Computed values

cubic MgTiRhGa (F-43m) was studied in r2SCAN, where its largest longitudinal e equals 0.74 C/m², its largest longitudinal d equals 3.7 pC/N, its largest shear d equals 6.3 pC/N, its size of hydrostatic d equals 0.0 pC/N, its largest longitudinal g equals 10.7 mV m/N and its largest thickness coupling k2 equals 0.6 %. Within r2SCAN, orthorhombic La2Ti2O7 (Cmc21) is found to have a largest longitudinal e of 5.29 C/m², a largest longitudinal d of 43.8 pC/N, a largest shear d of 47.4 pC/N, a size of hydrostatic d of 24.5 pC/N, a largest longitudinal g of 69.6 mV m/N and a largest thickness coupling k2 of 26.6 %. hexagonal La3FeAlS7 (P63) was studied in r2SCAN and HSE06, where its largest longitudinal e equals 1.70 C/m², its largest longitudinal d equals 53.3 pC/N, its largest shear d equals 56.0 pC/N, its size of hydrostatic d equals 16.0 pC/N, its largest longitudinal g equals 190 mV m/N and its largest thickness coupling k2 equals 19.2 %. tetragonal AgInSnSe4 (I-4) was studied in r2SCAN+rVV10 and r2SCAN, where its largest longitudinal e equals 0.24 C/m², its largest longitudinal d equals 5.5 pC/N, its largest shear d equals 10.4 pC/N, its size of hydrostatic d equals 0.0 pC/N, its largest longitudinal g equals 55.9 mV m/N and its largest thickness coupling k2 equals 0.9 %.